Simulation summary

CsRbCd2BrCl5 [Pmc21], (110) surface; r2SCAN+rVV10; E_surf: 0.37 J/m2
zinc indium vanadium oxide ZnIn3V4O16 [P2/m, No. 10]; r2SCAN+U; cell volume per atom: 13.2 A^3/atom
Pd2Cu10AgAu11 [P4/mmm], (001) surface, slab: large; DFT (r2SCAN); E_ads(O) from r2SCAN: 2.54 eV; ΔE_ads(OOH) at the r²SCAN level: 4.13 eV; r²SCAN adsorption energy difference ΔE_O − ΔE_OOH: -1.59 eV
TlF2 [P63mc]; DFT (r2SCAN); net magnetization: 0.00 μB per atom
intermetallic Pt2AuAl [P4/mbm, No. 127], (211) facet; DFT (r2SCAN); E_vac − E_F: 4.95 eV
Bi2Sn5O13 [P-1], (011) surface; r2SCAN+rVV10; E_surf: 1.05 J/m2
titanium nitride Ti9N7 [C2/m, No. 12], isolated Cu solute atom; DFT (r2SCAN); E_sol(Cu): 2.87 eV; ΔH_sol(Cu) at saturation: 2.90 eV; V(cell with one Cu solute) − V(pristine cell): -0.6 Å3; heat of solution at saturation minus that from the element: 0.02 eV
Mg2Sr3As2Se2 [R-3m, No. 166]; r2SCAN+rVV10; cell volume per atom: 27.3 A^3/atom
Al6As6O23 [Pm], no spin; DFT (r2SCAN); formation enthalpy: -2.11 eV/atom
calcium ferrite-type CaAl2O4 [Pnma, No. 62]; an estimate of Ce³⁺'s light (r2SCAN+U ΔSCF and a learned potential's force constants); estimated Ce³⁺ Stokes shift: 0.37 eV; estimated bandwidth of each component of the Ce³⁺ emission doublet at 300 K: 252 meV
intermetallic CoAl3 [Pnma, No. 62], (010) facet, spin-paired calculation; DFT (r2SCAN); E_surf: 1.73 J/m2
calcium zinc zirconium oxide Ca8Zn2Zr3O16 [C2/m, No. 12]; DFT (r2SCAN); cell volume per atom: 13.7 A^3/atom
Nb6Hg2Zn [I4/mmm]; DFT (PBEsol); bulk elastic modulus: 146 GPa
Bi2GeI2 [R-3m, No. 166]; HSE06+D3; theoretical bandgap energy: 0.36 eV
LaK2Sb3O10 [Pnn2, No. 34]; DFT (r2SCAN); cell volume per atom: 14.0 A^3/atom
calcium nickel hafnium oxide Ca4NiHf3O12 [P-1, No. 2]; DFT (r2SCAN); formation enthalpy: -3.17 eV/atom
aluminum tin tantalum sulfide Al4Sn3Ta3S20 [P1, No. 1]; DFT (r2SCAN); formation enthalpy: -0.86 eV/atom
potassium metaarsenate (KAsO3) [P-1, No. 2]; DFT (r2SCAN); calculated density: 3.05 g cm⁻³; ΔE vs. competing phases: 24 meV atom⁻¹; crystal binding energy relative to isolated atoms: 4.09 eV/atom
Pd2InAl [P4/mmm]; DFT (r2SCAN); bulk elastic modulus: 147 GPa
VMo6Se8 [P1]; DFT (r2SCAN); maximum magnetic moment on an individual atom: 1.98 μ_B; spontaneous magnetization: 0.00 T; spin polarization ratio at the Fermi energy (absolute value): 0.00 %; energy gain of the FM state over the most stable alternative spin configuration: -5 meV per magnetic atom
Sc2GeS4 [Ima2, No. 46]; DFT (r2SCAN); formation enthalpy: -1.57 eV/atom
intermetallic Hf3PdAl2 [Fd-3m, No. 227]; DFT (r2SCAN); formation enthalpy: -0.56 eV/atom
magnesium platinum oxide Mg2Pt3O8 [P4332, No. 212]; DFT (r2SCAN); cell volume per atom: 12.0 A^3/atom
rhombohedral caesium germanium chloride; hybrid DFT (HSE06); theoretical direct band gap: 2.43 eV